DFT results

1. F-terminated amorphous HfO2 (6.7 F nm⁻²), reaction F* + MoO2Cl2 → MoO2FCl2* (bound by one of its O in the place of that F), surface cell area 1.19 nm²: r2SCAN+rVV10 (remark: one patch of a glass that a learned potential made; the slab has a lower form) length of the new Mo-F bond in the product 1.85 Å, length of the new O-Hf bond in the product 2.03 Å